First-principles data

PBE+U gives Mo$_2$FeMgO$_8$ in C2/m a net moment of 0.33 μB/atom.
r2SCAN+rVV10 gives α-SnO in P4/nmm a density of states within about 0.2 eV of the Fermi level of 0.037 states/eV per atom, a shear modulus (Hill average) of 30.42 GPa, a Young's modulus (Hill average) of 74.73 GPa, an elastic constant C11 of 109.1 GPa, an elastic constant C12 of 94.43 GPa and an elastic constant C13 of 14.70 GPa.
PET-OMat-S (machine-learned potential) predicts that AuPd3Sn4 in C2/m has a bulk modulus of 88 GPa.
PET-MAD-S 1.6 (machine-learned potential) predicts that GeSc$_2$SeTe$_3$ in R3m (remark: doubtful: it includes the strain energy of another functional's geometry) has an energy of formation of -1.10 eV/atom.